Simulation summary

With MACE-MPA-0 (machine-learned potential), we obtain for Al1 La1 Y1 Zn1 [F-43m, no. 216] a formation energy of -0.37 eV per atom.
With DFT-PBEsol, we obtain for pseudocubic Si3P4 [P-43m] a shear modulus (Hill average) of 56.07 GPa, a Young's modulus (Hill average) of 134.3 GPa, an elastic constant C11 of 128.3 GPa, an elastic constant C12 of 47.09 GPa, an elastic constant C44 of 69.59 GPa and a Poisson's ratio (Hill average) of 0.198.